HSE06 gives the Se_Si-Oᵢ associate in Si (silicon) (charge +1, spin 1/2, about Cs symmetry, nucleus: Si with 3 Si at 2.33 to 2.35 Å and 1 Se at 2.59 Å, with the most spin, mean of 2 alike) (remark: probably depends on the cell's size; the isotropic part lacks core polarization) a ²⁹Si A-tensor principal component of least magnitude of -34.8 MHz, a ²⁹Si A-tensor principal component of second-largest magnitude of -35.1 MHz and a largest-magnitude principal component of A(²⁹Si) of -88.3 MHz.
HSE06 gives the Cl_C-Mg_Si associate in 4H-silicon carbide [P6₃mc] (4H polytype, charge 0, spin 1/2, on the hexagonal site of C and the quasi-cubic site of Si, about C1 symmetry, nucleus: Si with 4 C at 1.88 to 1.89 Å and 1 Si at 2.61 Å, 2.61 Å from the atom with the most spin) (remark: the isotropic part lacks core polarization) a ²⁹Si A-tensor principal component of least magnitude of -28.4 MHz, a ²⁹Si A-tensor principal component of second-largest magnitude of -28.6 MHz and a largest-magnitude principal component of A(²⁹Si) of -32.7 MHz.